Calculations on SrMgAgSn2 (1 0 0) (I-4m2) (11.5 Å thick) with PBEsol yield an E_surf of 0.84 J/m². With r2SCAN, we obtain for a neutral Pt_{Ge} center in ScPtGe (Pnma) (24 atoms/cell) a mean outward NN displacement Δr around the defect of -0.011 Å and a largest host-atom relaxation distance of 0.176 Å. With r2SCAN+rVV10, we obtain for Cl substituting for F in Rb2NbF6 (P-3m1) (1 in 18) a density of states N(E) averaged over approximately EF ± 0.4 eV of 0.829 states/eV per atom. With HSE06, we obtain for a neutral V_{Pd} center in BaPtPdIn2 (P4/nmm) (30 atoms/cell) a density of states N(E) averaged over approximately EF ± 0.4 eV of 0.479 states/eV per atom. With rev-vdW-DF2, we obtain for ScBiSb2S6 (Cm) a ρ of 4.939 g/cm^3, an average nearest-neighbour interatomic distance of 2.580 Å, an a-axis lattice constant of 13.79 Å, a unit-cell edge length b of 3.730 Å, a unit-cell parameter c of 9.029 Å and a β (conventional cell) of 93.00 degrees. With HSE12s, we obtain for Ta8PdIr23 (P4/mmm) a density of states N(E) averaged over approximately EF ± 0.4 eV of 0.248 states/eV per atom. With rev-vdW-DF2, we obtain for a 2D sheet of aluminium trichloride (R-3) (N = 2 layers) an E_vac − E_VBM of 8.06 eV. With HSE06, we obtain for a Ti_{Ca} center in Ca2AgGa6Sn (C222) (substituted fraction x = 1/6) a density of states N(E) averaged over approximately EF ± 0.4 eV of 0.265 states/eV per atom. With BEEF-vdW, we obtain for a 2D sheet of Zr2PS2 (R-3m) (N = 2 layers) a density of states N(E) averaged over approximately EF ± 0.2 eV of 0.392 states/eV per atom. Calculations on BeAg2SnS4 (1 0 0) (I-4) (11.3 Å thick) with r2SCAN+D3(BJ) yield a theoretical Eg^dir of 1.856 eV. Calculations on AuInSn2 (11-20) (R3m) (8.7 Å thick) with rMS-RPBEl (remark: doubtful: it includes the strain energy of another functional's geometry) yield an E_surf of 0.36 J/m². Calculations on Gd2CoAl4Ge2 (0 0 1) (I4/mmm) (9.7 Å thick) with vdW-DF2 (remark: doubtful) yield a spin polarisation near the Fermi level of -22.53 %. With DD-r2SCANH, we obtain for a neutral V_{Cd} center (4-fold site) in Cd2OS (Pnma) (32 atoms/cell) (remark: doubtful) a theoretical largest gap near EF of 0.632 eV and a M_tot per cell of 0.000 Bohr magnetons. With PBEsol+DMFT, we obtain for Ca3Zn5Ru2O12 (R32) a maximum dynamically screened moment of a d shell in the paramagnetic state of 1.688 Bohr magnetons and a largest equal-time local magnetic moment of any d shell of 2.042 Bohr magnetons. With mTASK, we obtain for Mg6ZnAl (P3m1) a density of states N(E) averaged over approximately EF ± 0.4 eV of 0.305 states/eV per atom. Calculations on Y3Sn7 (1 0 0) (Cmmm) (4.4 Å thick) with HSE06 (remark: doubtful) yield an electron work function of 3.88 eV. With HSE06, we obtain for TiTaCu (1 0 0) (P4/nmm) (6.4 Å thick) (remark: doubtful: it includes the strain energy of another functional's geometry) an E_surf of 2.32 J/m². Calculations on Lu8O8H7F (R3m) with HSE06 yield a cell volume per atom of 11.9 A^3/atom. With vdW-DF3-opt1, we obtain for Ag2SnS2Se (1 0 0) (Cmc21) (12.2 Å thick) an E_vac − E_VBM of 5.51 eV. With PBEsol, we obtain for the (001) surface of BaCaPt (P4/nmm) (16.1 Å film) a theoretical band-gap energy of 0.00 eV. With PBEsol, we obtain for MnOF2 (0 1 0) (P21/c) (12.3 Å thick) a theoretical band-gap energy of 0.00 eV. With HSE06, we obtain for Sb substituting for Bi in PtAgBi2 (P-3m1) (1 in 18) a density of states N(E) averaged over approximately EF ± 0.4 eV of 0.307 states/eV per atom. With HSE06, we obtain for La2CuZnSi2 (11-20) (P-6m2) (4.2 Å thick) an electron work function of 3.13 eV. With AM05, we obtain for NbW6Al (C2/m) a density of states N(E) averaged over approximately EF ± 0.4 eV of 0.635 states/eV per atom. Calculations on In2PAs (Cm) with HSE06 yield an E_f of -0.34 eV atom⁻¹. Calculations on AgCu2Al (1 1 0) (P4mm) (6.5 Å thick) with r2SCAN+D3(BJ)+SOC (remark: doubtful: the k-mesh, or the interpolation on it, may be too coarse) yield an electron work function of 4.67 eV. With PBEsol, we obtain for Ni8SnAs2 (0 0 1) (P-1) (6.0 Å thick) an E_surf of 1.75 J/m². Calculations on a substitutional vanadium atom in elemental iron (Fm-3m) (substituted fraction x = 1/27) with r2SCAN (remark: doubtful) yield a density of states N(E) averaged over approximately EF ± 0.4 eV of 0.758 states/eV per atom, a spin polarisation near the Fermi level of -64.38 % and a max. atomic spin moment ms of 2.807 Bohr magnetons. With WC, we obtain for LiMnAsO5 (P-1) a max. atomic spin moment ms of 2.505 Bohr magnetons. With LDA, we obtain for a Se_{Cl} center (site 1 of 2) in CaHCl2 (P-1) (substituted fraction x = 1/20) a M_tot per cell of 1 Bohr magnetons and a max. atomic spin moment ms of 0.830 Bohr magnetons. With r2SCAN, we obtain for ThAsS (1 0 0) (P4/nmm) (6.0 Å thick) an electron work function of 3.40 eV. Calculations on an In_{Cd} center (site 4 of 4) in Cd4Hg2Se5Te (P3m1) (substituted fraction x = 1/16) with HSE06 yield a theoretical largest gap near EF of 0.306 eV and a theoretical energy gap between occupied and unoccupied states of 0.000 eV.